PBEsol run on intermetallic TiTa₂W₂Cr (No. 12), under uniaxial strain of +3.6% in the [100] direction finished: longest distance from Ti to its first shell of neighbours = 2.587 Å, mean transverse strain = -1.071 %